When Ti2BrCl3 [Pmn21] is calculated with r2SCAN+U+rVV10, the intralayer electron effective mass is 4.1 m₀, the m*$_{DOS}$ (electrons) is 4.5 m₀, the effective density of states in the conduction band at 300 K is 2.4e+20 per cm³, the energy separation to the next conduction band of the same spin is 0.00 eV, the energy distance to the bottom of the conduction band of opposite spin is 0.01 eV and the effective mass of a hole (m*$_h$) is 9.7 m₀. When C$_4$H$_{16}$Cd$_2$O$_{15}$S [C2/c] is calculated with r2SCAN+rVV10, the intralayer electron effective mass is 0.98 m₀, the m*$_{DOS}$ (electrons) is 0.85 m₀, the effective density of states in the conduction band at 300 K is 2e+19 per cm³, the CB1–CB2 separation is 0.47 eV, the effective mass of a hole (m*$_h$) is 16 m₀ and the hole eff. mass (in-plane) is 14 m₀. When RbSb$_2$F$_7$ [P2$_1$/c] is calculated with r2SCAN+rVV10, the intralayer electron effective mass is 1.1 m₀, the m*$_{DOS}$ (electrons) is 2.6 m₀, the effective density of states in the conduction band at 300 K is 1e+20 per cm³, the CB1–CB2 separation is 0.08 eV, the effective mass of a hole (m*$_h$) is 3.2 m₀ and the hole eff. mass (in-plane) is 2.1 m₀. We ran r2SCAN+rVV10 on CuUCl6 [Cm] and found that its intralayer electron effective mass is 25 m₀, its m*$_{DOS}$ (electrons) is 17 m₀, its effective density of states in the conduction band at 300 K is 1.8e+21 per cm³, its energy separation to the next conduction band of the same spin is 0.11 eV, its effective mass of a hole (m*$_h$) is 44 m₀ and its hole eff. mass (in-plane) is 45 m₀. When DySBr [Pmmn] is calculated with r2SCAN+rVV10, the intralayer electron effective mass is 0.70 m₀, the m*$_{DOS}$ (electrons) is 0.87 m₀, the effective density of states in the conduction band at 300 K is 2e+19 per cm³, the CB1–CB2 separation is 0.37 eV, the effective mass of a hole (m*$_h$) is 0.54 m₀ and the hole eff. mass (in-plane) is 0.36 m₀. When Co$_3$CrO$_8$ [C2/m] is calculated with r2SCAN+U+rVV10, the intralayer electron effective mass is 2.5 m₀, the m*$_{DOS}$ (electrons) is 4.6 m₀, the effective density of states in the conduction band at 300 K is 2.5e+20 per cm³, the energy separation to the next conduction band of the same spin is 0.57 eV, the energy distance to the bottom of the conduction band of opposite spin is 0.57 eV and the effective mass of a hole (m*$_h$) is 2.3 m₀. We ran r2SCAN+rVV10 on orthorhombic SiP$_2$ [Pbam] and found that its intralayer electron effective mass is 0.26 m₀, its m*$_{DOS}$ (electrons) is 1.1 m₀, its effective density of states in the conduction band at 300 K is 3e+19 per cm³, its CB1–CB2 separation is 0.00 eV, its effective mass of a hole (m*$_h$) is 0.98 m₀ and its hole eff. mass (in-plane) is 0.92 m₀. When SnN$_2$S$_2$ [C2/m] is calculated with r2SCAN+rVV10, the intralayer electron effective mass is 0.39 m₀, the m*$_{DOS}$ (electrons) is 2.3 m₀, the effective density of states in the conduction band at 300 K is 8.9e+19 per cm³, the CB1–CB2 separation is 2.36 eV, the effective mass of a hole (m*$_h$) is 0.83 m₀ and the hole eff. mass (in-plane) is 0.55 m₀. When ordered Sn$_{0.25}$Ge$_{0.75}$Se [Pmn2$_1$] is calculated with r2SCAN+rVV10, the intralayer electron effective mass is 0.49 m₀, the m*$_{DOS}$ (electrons) is 0.78 m₀, the effective density of states in the conduction band at 300 K is 1.7e+19 per cm³, the CB1–CB2 separation is 0.91 eV, the effective mass of a hole (m*$_h$) is 0.57 m₀ and the hole eff. mass (in-plane) is 0.83 m₀. When GaHPo [Cm] is calculated with r2SCAN+rVV10, the intralayer electron effective mass is 0.19 m₀, the m*$_{DOS}$ (electrons) is 0.62 m₀, the effective density of states in the conduction band at 300 K is 1.2e+19 per cm³, the CB1–CB2 separation is 0.59 eV, the effective mass of a hole (m*$_h$) is 1.8 m₀ and the hole eff. mass (in-plane) is 1.6 m₀. We ran r2SCAN+rVV10 on MgGa2Br4 [C2/m] and found that its intralayer electron effective mass is 0.92 m₀, its m*$_{DOS}$ (electrons) is 2.3 m₀, its effective density of states in the conduction band at 300 K is 8.8e+19 per cm³, its CB1–CB2 separation is 0.21 eV, its effective mass of a hole (m*$_h$) is 2.0 m₀ and its hole eff. mass (in-plane) is 2.0 m₀. We ran r2SCAN+rVV10 on C$_{12}$H$_{14}$O$_4$Zn [Cc] and found that its intralayer electron effective mass is 3.2 m₀, its m*$_{DOS}$ (electrons) is 5.4 m₀, its effective density of states in the conduction band at 300 K is 3.1e+20 per cm³, its CB1–CB2 separation is 0.07 eV, its effective mass of a hole (m*$_h$) is 4.1 m₀ and its hole eff. mass (in-plane) is 3.8 m₀. We ran r2SCAN+rVV10 on SrV$_2$O$_2$F$_8$ [C2/m] and found that its intralayer electron effective mass is 12 m₀, its m*$_{DOS}$ (electrons) is 15 m₀, its effective density of states in the conduction band at 300 K is 1.5e+21 per cm³, its CB1–CB2 separation is 0.00 eV, its effective mass of a hole (m*$_h$) is 7.3 m₀ and its hole eff. mass (in-plane) is 6.8 m₀. We ran r2SCAN+rVV10 on LiScBr$_4$ [P2/m] and found that its intralayer electron effective mass is 1.1 m₀, its m*$_{DOS}$ (electrons) is 6.6 m₀, its effective density of states in the conduction band at 300 K is 4.3e+20 per cm³, its CB1–CB2 separation is 0.82 eV, its effective mass of a hole (m*$_h$) is 1.5 m₀ and its hole eff. mass (in-plane) is 1.3 m₀. We ran r2SCAN+U+rVV10 on BiMnCl6 [C2] and found that its intralayer electron effective mass is 4.0 m₀, its m*$_{DOS}$ (electrons) is 2.8 m₀, its effective density of states in the conduction band at 300 K is 1.2e+20 per cm³, its energy separation to the next conduction band of the same spin is 3.18 eV, its energy distance to the bottom of the conduction band of opposite spin is 2.74 eV and its effective mass of a hole (m*$_h$) is 2.2 m₀. We ran r2SCAN+rVV10 on AlIrCl$_6$ [C2] and found that its intralayer electron effective mass is 5.2 m₀, its m*$_{DOS}$ (electrons) is 11 m₀, its effective density of states in the conduction band at 300 K is 8.5e+20 per cm³, its CB1–CB2 separation is 0.06 eV, its effective mass of a hole (m*$_h$) is 2.8 m₀ and its hole eff. mass (in-plane) is 2.8 m₀.